DFT results

Formula; Case; Functional; Remark; Result
reaction Ru(Me-amd)2* + O* → Ru(CH3NC(CH3)NCH2)(Me-amd)* + OH* on Ru(0001); Me-amd: N,N'-dimethylacetamidinate; optB88-vdW//rev-vdW-DF2; this method puts whole depositions too far uphill; reaction energy (each species adsorbed separately) 0.36 eV
COOH* → CO2* + H* on the Mo/Si-terminated (110) surface of tetragonal MoSi2; -; optB88-vdW//rev-vdW-DF2; not checked against measurements; reaction energy (each species adsorbed separately) -0.32 eV
amorphous HfO2 surface with an OH density of 6.7 nm⁻²; "reaction [C2H5O]* + HfCp(NMe2)3 → NMe2* + [C2H5O]Hf(C5H5)(NMe2)2 (HfCp(NMe2)3 = (cyclopentadienyl)tris(dimethylamido)hafnium) at a full inhibitor layer of ethanol (bound by EtOH + OH* → C2H5O* + H2O; 5.9 per nm²), 1.19 nm² cell"; optB88-vdW//r²SCAN+rVV10; "not checked against measurements; one patch of a glass that a learned potential made"; reaction energy (from the separated reactants to the separated products) 0.52 eV
TiSi2(131) surface step CH3CCH3(ad) → CH3CCH2(ad) + H(ad) (Strukturbericht C54, Si/Ti-terminated, cell edges a < b < c); -; rev-vdW-DF2; not checked against measurements; reaction energy (each species adsorbed separately) 0.04 eV
the reaction Ni(tmeda)Cl2* + SiH3* → Ni(tmeda)Cl* + SiH3Cl* on Si-terminated NiSi2(111); tmeda: tetramethylethylenediamine; RPBE//rev-vdW-DF2; this method puts whole depositions too far uphill; reaction energy (each species adsorbed separately) -0.65 eV
amorphous SiO2 with 4.1 OH per nm²; "reaction [C4H11O2Si]* + Ru(tmm)(CO)3 → [C4H11O2Si]Ru(tmm)(CO)2* + CO (Ru(tmm)(CO)3 = tricarbonyl(trimethylenemethane)ruthenium) at a full inhibitor layer of butyltrihydroxysilane (bound by Si(nBu)(OH)3 + H* → SiC4H11O2* + H2O; 2.8 per nm²), 1.45 nm² cell"; optB88-vdW//r²SCAN+rVV10; "not checked against measurements; one patch of a glass that a learned potential made; the separated products may be too high; the slab has a lower form"; reaction energy (from the separated reactants to the separated products) 0.70 eV
Mo(110) (clean surface); "reaction GaCl3 → GaCl2* + Cl* at a full inhibitor layer of butanethiol (bound by BuSH → C4H9S* + ½ H2; 5.9 per nm²), 1.54 nm² cell"; r²SCAN+rVV10; "not checked against measurements; other bonds change too; the inhibitors move aside, over an unknown barrier"; reaction energy (from the separated reactants to the adsorbed products) -1.07 eV
clean Si(001)-2×1 with rebonded SB steps; "reaction C2H4(g) → C2H4* (addition to dangling bonds; one C atom bonds to each site) at two neighbouring rebonded atoms at a step's foot (bare Si and bare Si), 4.73 nm² cell"; r²SCAN+rVV10; "not checked against measurements; a structure isn't fully relaxed; the steps were kept buckled, though a level form with spins is lower in some methods"; reaction energy (from the separated reactants to the product) -2.62 eV
amorphous Al2O3 with 7.2 OH per nm²; reaction O-H* + MoO2Br2 → O-MoOBr2(OH)*, 1.11 nm² cell; HSE06-D3(BJ)//r²SCAN+rVV10; "not checked against measurements; one patch of a glass that a learned potential made; the slab has a lower form"; reaction energy (from the separated reactants to the adsorbed products) -1.10 eV
H-terminated Ge(100)-(2×1), one H per surface dimer atom; reaction Ge-H* + BCl3 → Ge-BCl2* + HCl, 1.28 nm² cell; HSE06-D3(BJ)//r²SCAN+rVV10; not checked against measurements; "reaction energy (from the separated reactants to the adsorbed products) 0.14 eV; reaction energy (from the separated reactants to the separated products) 0.37 eV; desorption energy of the gaseous product 0.22 eV"
the reaction BHCl* → BCl* + H* on Ir(111); -; RPBE//rev-vdW-DF2; not checked against measurements; reaction energy (each species adsorbed separately) -1.14 eV
borophosphosilicate glass with three B and two P to 14 Si (modelled as Si28B6P4O75); reaction B-O + HCl → B-Cl + H-O of one molecule with one B-O bond, at one 1.35 Å bond picked for a low product, with the attacked B bonded to 3 O, and the leaving O to 1 B and 1 Si at an angle of 134° to the bond; r²SCAN+rVV10; "this method missed its lab check on reaction energies; the glass is a bond-switching model; the attacked bond doesn't fully break"; reaction energy (from the free gas and the empty glass, negative if favourable) -0.51 eV
loss of one Cl atom from adsorbed Al(CH3)Cl2 to the Rh(111) surface, leaving Al(CH3)Cl* and Cl*; -; r²SCAN+rVV10//rev-vdW-DF2; "this method puts whole depositions too far uphill; the slab's lower magnetic state isn't used"; reaction energy (each species adsorbed separately) -0.23 eV
H-covered Si(001)-2×1, with one Ge atom just under the site; "reaction BH3(g) + H* → BH2* + H2(g) (exchange with a surface group; the two bonds swap partners) at a surface Si atom, 2.36 nm² cell"; ωB97M-V//r²SCAN+rVV10; "not checked against measurements; other bonds change too"; reaction energy (from the separated reactants to the separated products) 0.08 eV
RhH(PF3)4(ads) → RhH(PF3)3(ads) + PF3(ads) on RhSi(011) with Si termination, MnP structure type, axes b < a < c; -; optB88-vdW//rev-vdW-DF2; this method puts whole depositions too far uphill; reaction energy (each species adsorbed separately) -2.16 eV
Al(CH3)2Cl2(ads) + Ti(CH3)Cl2(ads) → Ti(CH3)2Cl2(ads) + Al(CH3)Cl2(ads) on Al-terminated γ-TiAl(110); -; r²SCAN+rVV10//rev-vdW-DF2; "this method puts whole depositions too far uphill; the energy of spin polarization is rev-vdW-DF2's; the slab's lower magnetic state isn't used"; reaction energy (each species adsorbed separately) -0.76 eV
Co(0001) (clean surface); "reaction Ru(EtCp)2 → C14H17Ru* + H* (by C-H scission; Ru(EtCp)2 = bis(ethylcyclopentadienyl)ruthenium) at a full inhibitor layer of acetylacetone (enol) (bound by Hacac → C5H7O2* + ½ H2; 2.7 per nm²), less one molecule per cell,, 1.47 nm² cell"; optB88-vdW//r²SCAN+rVV10; "not checked against measurements; the inhibitors move aside, over an unknown barrier"; reaction energy (from the separated reactants to the adsorbed products) -0.74 eV
amorphous Si3N4 with 4.3 NH2 and 4.3 NH per nm²; "reaction [C2H3O2]* + HfCp(NMe2)3 → NMe2* + [C2H3O2]Hf(C5H5)(NMe2)2 (HfCp(NMe2)3 = (cyclopentadienyl)tris(dimethylamido)hafnium) at a full inhibitor layer of acetic acid (bound by AcOH + NH2* → C2H3O2* + NH3; 4.3 per nm²), less one molecule per cell,, 1.16 nm² cell"; r²SCAN+rVV10; "not checked against measurements; its edge-sharing tetrahedra may be unusually reactive; one patch of a glass that a learned potential made; the slab has a lower form"; reaction energy (from the separated reactants to the adsorbed products) -0.82 eV
Al(N(CH3)2)Cl(ad) dissociation to Al(N(CH3)2)(ad) + Cl(ad) over IrAl(110) (Al/Ir termination); -; optB88-vdW//rev-vdW-DF2; this method puts whole depositions too far uphill; reaction energy (each species adsorbed separately) 0.80 eV
loss of one Cl atom from adsorbed SiCl3CH3 to the Ni/Si-terminated NiSi(111) surface, leaving SiCl2CH3* and Cl*; -; RPBE//rev-vdW-DF2; not checked against measurements; reaction energy (each species adsorbed separately) -1.11 eV
amorphous phase of Hf2Si2O5N2; reaction Si-N + H2O → Si-OH + H-N of one molecule with one Si-N bond, at one 1.78 Å bond picked for a low transition state and for a low product, with the attacked Si bonded to 3 O and 1 N, and the leaving N to 3 Si at angles of 116° and 120° to the bond; r²SCAN on r²SCAN+rVV10 geometries; "the same calculation in r2SCAN+rVV10 missed its lab check on reaction energies; a learned potential made the glass; the search is unsure in glasses with a metal"; reaction energy (from the free gas and the empty glass, negative if favourable) -2.15 eV
reaction MoBr* + H* → Mo* + HBr* on Si-terminated Mo3Si(110); -; optB88-vdW//rev-vdW-DF2; this method puts whole depositions too far uphill; reaction energy (each species adsorbed separately) 1.82 eV
the reaction SiCH2CHCH2* → CH2CHCH2* + Si* on Si-terminated CoSi2(111); -; RPBE//rev-vdW-DF2; not checked against measurements; reaction energy (each species adsorbed separately) 0.49 eV
the reaction SiH3F* → SiH3* + F* on Si-terminated IrSi(011) (axes b < a < c); -; RPBE//rev-vdW-DF2; not checked against measurements; reaction energy (each species adsorbed separately) -1.50 eV
cleavage of hydrogen from surface-bound TiHF3, with TiF3 and H both staying adsorbed, on Al3Ti(110) terminated by aluminum; -; RPBE//rev-vdW-DF2; this method puts whole depositions too far uphill; reaction energy (each species adsorbed separately) 0.53 eV
loss of one H atom from adsorbed CH3C(CH2)CH2 to the N/Ti-terminated TiN(100) surface, leaving CH3C(CH)CH2* and H*; -; r²SCAN+rVV10//rev-vdW-DF2; not checked against measurements; reaction energy (each species adsorbed separately) 1.64 eV
hydrogenated amorphous silicon carbonitride (SiCN:H) with 39% H (modelled as Si36N22C28H54); reaction Si-C + CH3OH → Si-OCH3 + H-C of one molecule with one Si-C bond, at one 1.96 Å bond picked for a low transition state, with the attacked Si bonded to 1 N and 3 C, and the leaving C to 1 H and 3 Si at angles of 102°, 111° and 121° to the bond; PBE0-D3(BJ) on r²SCAN+rVV10 geometries; "the same calculation in r2SCAN+rVV10 missed its lab check on reaction energies; the glass is a bond-switching model"; reaction energy (from the free gas and the empty glass, negative if favourable) -1.39 eV
elementary step CH2NH* → CH2* + NH* on the Mo/N termination of β-Mo2N(001); -; r²SCAN+rVV10//rev-vdW-DF2; not checked against measurements; reaction energy (each species adsorbed separately) -0.25 eV
dissociation of Ta(HN(CH3)2)(NH2)* into Ta(NH2)* and HN(CH3)2* on N-terminated ε-TaN(10-11); -; RPBE//rev-vdW-DF2; this method puts whole depositions too far uphill; reaction energy (each species adsorbed separately) -0.04 eV
cyclo[CH2CH2CHCHCH]* → CpH* + H* on Al-terminated Al3Ta(110); -; RPBE//rev-vdW-DF2; not checked against measurements; reaction energy (each species adsorbed separately) 0.86 eV
Al3Sc(111), Al/Sc-terminated: CH* → C* + H*; -; optB88-vdW//rev-vdW-DF2; "not checked against measurements; an adsorbed atom has sunk below the surface"; reaction energy (each species adsorbed separately) -0.40 eV
surface-mediated loss of the CH3NC(CH3)NCH2 ligand, Ni(CH3NC(CH3)NCH2)* → Ni* + CH3NC(CH3)NCH2*, on Al/Ni-terminated NiAl(110); -; r²SCAN+rVV10//rev-vdW-DF2; this method puts whole depositions too far uphill; reaction energy (each species adsorbed separately) 0.12 eV